Computed values

A Zn atom (neighbours O at 1.90 and 1.96 Å; H at 1.55 Å; nearest metal Zn at 2.98 Å; 1.55 Å from the defect) at an O vacancy holding two H (charge 0; as two H on metals; the missing O was bonded to 3 In and 1 Ga; nearest metals Ga at 1.9 Å, In at 2.3 Å, In at 2.4 Å, In at 2.8 Å and In at 3.6 Å) in amorphous InGaZnO4 with a low mass density of 5.53 g cm⁻³ was studied in r2SCAN ΔSCF (remark: not checked against measurements; a learned potential made the glass; includes a lasting rearrangement of the glass), where its Zn 2p core-level shift (CLS) from the mean Zn binding energy in the pristine film equals 0.49 eV.